First-principles data

Within PBEsol, the (010) MnCoP surface (Pnma) (d_slab = 6.8 Å) is found to have a density of states within about 0.2 eV of the Fermi energy of 0.658 states/eV per atom, a spin polarization near the Fermi level of -16.29 % and a highest spin magnetic moment among all atomic sites of 3.172 μB.
the (001) pseudobrookite-type trititanium pentoxide surface (d_slab = 9.9 Å) was studied in PBEsol, where its density of states within about 0.2 eV of the Fermi energy equals 0.487 states/eV per atom and its highest spin magnetic moment among all atomic sites equals 0.000 μB.
NbW (Cmmm) was studied in PBE, where its density of states within about 0.2 eV of the Fermi energy equals 0.586 states/eV per atom and its ⟨v_F⟩ equals 7.819 10⁵ m/s.
Within r2SCAN, WMo (Imma) is found to have a density of states within about 0.2 eV of the Fermi energy of 0.472 states/eV per atom and a ⟨v_F⟩ of 7.578 10⁵ m/s.
Within PBEsol+D3, a sheet of CuSnO2 (P4mm) (1 layer) (remark: doubtful) is found to have a density of states within about 0.2 eV of the Fermi energy of 0.249 states/eV per atom.
Within BLYP, the (11-20) TaVC2 surface (R-3m) (d_slab = 6.2 Å) is found to have a density of states within about 0.2 eV of the Fermi energy of 0.584 states/eV per atom.
the (010) Ta2W2Mo surface (Fmm2) (d_slab = 9.1 Å) was studied in r2SCAN (remark: doubtful), where its density of states within about 0.2 eV of the Fermi energy equals 0.667 states/eV per atom.
A film, in (110) orientation, of Fe (iron) (t ≈ 14 Å, outermost Fe atoms replaced with Cu) was studied in LDA, where its density of states within about 0.2 eV of the Fermi energy equals 1.046 states/eV per atom, its spin polarization near the Fermi level equals 6.97 % and its highest spin magnetic moment among all atomic sites equals 2.171 μB.
Within LDA, LuAl3 (P6_3/mmc) is found to have a density of states within about 0.2 eV of the Fermi energy of 0.423 states/eV per atom.
CsCl-type LaHg (Pm-3m) was studied in PBEsol, where its density of states within about 0.2 eV of the Fermi energy equals 1.458 states/eV per atom and its ⟨v_F⟩ equals 3.181 10⁵ m/s.
A (100) film of HfZrSi2 (about 11 Å thick (on the ordered crystal's own axes), with Sc for the outermost Zr) was studied in PBEsol, where its density of states within about 0.2 eV of the Fermi energy equals 0.451 states/eV per atom.
Within PBEsol, the (010) Pt2Pd3 surface (Immm) (d_slab = 7.9 Å) is found to have a density of states within about 0.2 eV of the Fermi energy of 1.933 states/eV per atom.
The (11-20) surface of PtNiAl3 (P3m1) (8.2 Å film) was studied in WC, where its density of states within about 0.2 eV of the Fermi energy equals 0.337 states/eV per atom.
Within RPBE, the (001) RuCoAl2 surface (P2_1) (d_slab = 9.3 Å) is found to have a density of states within about 0.2 eV of the Fermi energy of 1.071 states/eV per atom.
A film, in (001) orientation, of InP (indium(III) phosphide) (≈14-Å-thick layer) was studied in PBE, where its density of states within about 0.2 eV of the Fermi energy equals 0.565 states/eV per atom.
Within r2SCAN, the (100) surface of In (I4/mmm) (3.8 Å film) (remark: doubtful) is found to have a density of states within about 0.2 eV of the Fermi energy of 0.471 states/eV per atom.